{"compound": "NbPt₃", "space_group": "No. 139", "method": "PET-MAD-S 1.6 (machine-learned potential)", "formation energy [eV atom⁻¹]": -0.70}
{"compound": "Zr2Mn2Co2SnPb", "space_group": "P-4m2", "system": "1 + 1 superlattice", "method": "rev-vdW-DF2", "remark": "not the ground state; doubtful: it includes the strain energy of another functional's geometry", "formation energy [eV atom⁻¹]": -0.03}
{"compound": "Ni₂B", "space_group": "No. 140", "method": "r2SCAN-L", "remark": "doubtful: it includes the strain energy of another functional's geometry", "formation energy [eV atom⁻¹]": -0.26, "experimental value": "formation enthalpy -63.8 kJ/mol (tetragonal, 298 K)"}
{"compound": "Zr₂C", "space_group": "No. 164", "method": "HSE06", "remark": "doubtful: it includes the strain energy of another functional's geometry", "formation energy [eV atom⁻¹]": -0.73}
{"compound": "V₄Cr", "space_group": "No. 166", "method": "OFR2", "remark": "doubtful: it includes the strain energy of another functional's geometry", "formation energy [eV atom⁻¹]": -0.03}
{"compound": "Mg4Y6AlZn", "space_group": "P2/m", "system": "1 + 1 superlattice", "method": "PBEsol", "formation energy [eV atom⁻¹]": -0.19}
{"compound": "Nb4Se3S3", "space_group": "P-1", "system": "2 + 2 superlattice", "method": "r2SCAN+D3(BJ)", "remark": "doubtful: it includes the strain energy of another functional's geometry", "formation energy [eV atom⁻¹]": -1.19}
{"compound": "Mg3ZnSe2S2", "space_group": "Cmm2", "system": "1 + 1 superlattice", "method": "r2SCAN", "formation energy [eV atom⁻¹]": -1.38}
{"compound": "SrNiPdGaSi", "space_group": "No. 129", "system": "1/1 SL", "method": "HSE06", "formation energy [eV atom⁻¹]": -0.67}
{"compound": "Bi₂TaNbO₈", "space_group": "No. 2", "system": "2/2 SL", "method": "PBEsol", "formation energy [eV atom⁻¹]": -2.27}
{"compound": "MoPd₃", "space_group": "No. 139", "method": "r2SCAN", "formation energy [eV atom⁻¹]": -0.03}
{"compound": "WPt₂Co", "space_group": "No. 40", "method": "optPBE-vdW", "remark": "doubtful: it includes the strain energy of another functional's geometry", "formation energy [eV atom⁻¹]": -0.13}